First-principles data

tetragonal CuPd4La2As3 in P-4m2, no. 115 by r²SCAN → interband ε2 at 3 eV 11, interband ε2 at 5 eV 8.0
hexagonal SnGaBa in P63/mmc, no. 194 by r²SCAN → interband ε2 at 0.5 eV 23, interband ε2 at 0.75 eV 16, interband ε2 at 1 eV 15, interband ε2 at 1.25 eV 14, interband ε2 at 1.5 eV 15, interband ε2 at 2 eV 20
tetragonal SnAlMg2 in I4/mmm, no. 139 by r²SCAN → interband ε2 at 3 eV 12, interband ε2 at 5 eV 1.8
tetragonal PdYCa2Sr in P4/mmm, no. 123 by r²SCAN → interband ε2 at 3 eV 3.4, interband ε2 at 5 eV 2.8
V2MnRh3 in Cmmm by r²SCAN → interband ε2 at 3 eV 27, interband ε2 at 5 eV 8.0
BaMg2Ag2 in I4/mmm by r²SCAN → interband ε2 at 0.5 eV 78, interband ε2 at 0.75 eV 50, interband ε2 at 1 eV 33, interband ε2 at 1.25 eV 23, interband ε2 at 1.5 eV 18, interband ε2 at 2 eV 9.7
orthorhombic Pd2BaSi in Pnma, no. 62 by r²SCAN → interband ε2 at 0.5 eV 41, interband ε2 at 0.75 eV 22, interband ε2 at 1 eV 20, interband ε2 at 1.25 eV 21, interband ε2 at 1.5 eV 23, interband ε2 at 2 eV 15
hexagonal AlNi6Nb in P-6m2, no. 187 by r²SCAN → interband ε2 at 3 eV 22, interband ε2 at 5 eV 8.0
tetragonal AlMnZr2 in P4/mmm, no. 123 by r²SCAN → interband ε2 at 3 eV 14, interband ε2 at 5 eV 7.9
tetragonal Zn5Y4Sr in P4/mmm, no. 123 by r²SCAN → interband ε2 at 3 eV 12, interband ε2 at 5 eV 4.3
orthorhombic SnLa2P in Cmcm, no. 63 by r²SCAN+rVV10 → interband ε2 at 0.5 eV 16, interband ε2 at 0.75 eV 14, interband ε2 at 1 eV 14, interband ε2 at 1.25 eV 14, interband ε2 at 1.5 eV 9.0, interband ε2 at 2 eV 10
trigonal Au2MgSrSi2 in P-3m1, no. 164 by r²SCAN → interband ε2 at 3 eV 12, interband ε2 at 5 eV 5.7
tetragonal Au3MgCa2Ge4 in P-4m2, no. 115 by r²SCAN → interband ε2 at 0.5 eV 65, interband ε2 at 0.75 eV 41, interband ε2 at 1 eV 26, interband ε2 at 1.25 eV 25, interband ε2 at 1.5 eV 12, interband ε2 at 2 eV 13
orthorhombic Pd5Sc6Ge in Immm, no. 71 by r²SCAN → interband ε2 at 3 eV 6.2, interband ε2 at 5 eV 14
cubic RuCoP in F-43m, no. 216 by r²SCAN → interband ε2 at 3 eV 11, interband ε2 at 5 eV 9.3
Ti2CBi in P63/mmc by r²SCAN → interband ε2 at 3 eV 14, interband ε2 at 5 eV 14
Pd2PtAu in R-3m by r²SCAN → interband ε2 at 3 eV 10, interband ε2 at 5 eV 4.4
orthorhombic Zn8Ag3Y3 in Immm, no. 71 by r²SCAN → interband ε2 at 0.5 eV 86, interband ε2 at 0.75 eV 66, interband ε2 at 1 eV 53, interband ε2 at 1.25 eV 37, interband ε2 at 1.5 eV 27, interband ε2 at 2 eV 16
orthorhombic CuSc3C4 in Immm, no. 71 by r²SCAN → interband ε2 at 3 eV 8.2, interband ε2 at 5 eV 7.6
Pd2GaAl in P21 by r²SCAN → interband ε2 at 3 eV 13, interband ε2 at 5 eV 6.7
TiAlB4 in Immm by r²SCAN → interband ε2 at 0.5 eV 18, interband ε2 at 0.75 eV 15, interband ε2 at 1 eV 13, interband ε2 at 1.25 eV 17, interband ε2 at 1.5 eV 20, interband ε2 at 2 eV 18
tetragonal BiSr2 in I4/mmm, no. 139 by r²SCAN+rVV10 → interband ε2 at 0.5 eV 2.5, interband ε2 at 0.75 eV 2.7, interband ε2 at 1 eV 3.0, interband ε2 at 1.25 eV 3.5, interband ε2 at 1.5 eV 4.6, interband ε2 at 2 eV 4.7
rhombohedral ordered Ba0.25Sr0.25Ca0.5Au in R-3m, no. 166 by r²SCAN → interband ε2 at 3 eV 6.2, interband ε2 at 5 eV 5.3
rhombohedral InAu4P10 in R3m, no. 160 by r²SCAN → interband ε2 at 3 eV 15, interband ε2 at 5 eV 12